First-principles data

[r2SCAN+rVV10] C14H30O22S2Zn (P-1): conduction-band density-of-states effective mass = 5.8 m0, electron effective density of states (Nc) at 300 K = 3.5e+20 per cm³, ΔE to next CB = 0.32 eV, mh* = 10 m0, hole DOS mass mdh = 10 m0, Nv at 300 K = 8e+20 per cm³
[r2SCAN+rVV10] Ba2ZnAs2 (Cmc21, #36): conduction-band density-of-states effective mass = 1.2 m0, electron effective density of states (Nc) at 300 K = 3.1e+19 per cm³, ΔE to next CB = 0.75 eV, mh* = 0.36 m0, hole DOS mass mdh = 0.47 m0, Nv at 300 K = 8.1e+18 per cm³
[r2SCAN+rVV10] KAgPuS3 (P21/m): conduction-band density-of-states effective mass = 16 m0, electron effective density of states (Nc) at 300 K = 1.5e+21 per cm³, spacing of the two lowest conduction bands in the spin channel of the CBM = 0.00 eV, mh* = 1.9 m0, hole DOS mass mdh = 5.5 m0, Nv at 300 K = 3.3e+20 per cm³
[r2SCAN+rVV10] Na3Ce3PaS8 (R-3m, #166): conduction-band density-of-states effective mass = 2.1 m0, electron effective density of states (Nc) at 300 K = 7.5e+19 per cm³, spacing of the two lowest conduction bands in the spin channel of the CBM = 0.02 eV, separation between Ec↑ and Ec↓ = 0.23 eV, mh* = 27 m0, hole DOS mass mdh = 7.6 m0
[r2SCAN+rVV10] GaNpSn2Br8 (P2/m, #10): conduction-band density-of-states effective mass = 9.2 m0, electron effective density of states (Nc) at 300 K = 7e+20 per cm³, spacing of the two lowest conduction bands in the spin channel of the CBM = 0.08 eV, mh* = 8.3 m0, hole DOS mass mdh = 7.2 m0, Nv at 300 K = 4.8e+20 per cm³
[r2SCAN+rVV10] Ra3PbS4 (Pmmm, #47): conduction-band density-of-states effective mass = 1.2 m0, electron effective density of states (Nc) at 300 K = 3.3e+19 per cm³, ΔE to next CB = 1.10 eV, mh* = 0.78 m0, hole DOS mass mdh = 1.3 m0, Nv at 300 K = 3.5e+19 per cm³
[r²SCAN] half-Heusler ScNiBi (F-43m, #216): conduction-band density-of-states effective mass = 2.6 m0, electron effective density of states (Nc) at 300 K = 1.1e+20 per cm³, ΔE to next CB = 1.44 eV, mh* = 0.38 m0, hole DOS mass mdh = 1.2 m0, Nv at 300 K = 3.2e+19 per cm³
[r²SCAN] Ti2ON2 (P1, #1): conduction-band density-of-states effective mass = 0.91 m0, electron effective density of states (Nc) at 300 K = 2.2e+19 per cm³, ΔE to next CB = 0.62 eV, mh* = 2.3 m0, hole DOS mass mdh = 2.3 m0, Nv at 300 K = 8.7e+19 per cm³